Computed values

Mg2CdZn2S5 in I-4m2 was studied in r2SCAN, where its magnetization M equals 0.00 μB/atom.